First-principles data

Q: What does RPA+ on r2SCAN's orbitals give for diffusion of the N_O-V_O complex in monoclinic HfO₂ (charge state -1) (remark: this method missed its lab check)?
A: The energy barrier to migration along [0 1 0] is 3.33 eV.

Q: What does r2SCAN+rVV10 with HSE06 band edges give for O vacancy in C17H17O5P (space group P21) (site 2a at -0.01 0.3 0.86, in equilibrium with the phases into which the crystal would decompose) (remark: Its formation energy is below zero at every Fermi level, so either the crystal takes up this defect in bulk, or a competing phase that would limit it isn't listed)?
A: The ΔEf(q = 0) with the Fermi energy at the VBM is -0.26 eV.